MoOCl<sub>2</sub> adsorbed on the Mo(111) surface by detailed balance with unit sticking on rev-vdW-DF2 (remark: this method missed its lab check on binding energies) => common logarithm of the desorption rate coefficient k<sub>des</sub> in s⁻¹ at 200 °C -50.2, common logarithm of the desorption rate coefficient k<sub>des</sub> in s⁻¹ at 300 °C -38.2, common logarithm of the desorption rate coefficient k<sub>des</sub> in s⁻¹ at 400 °C -29.7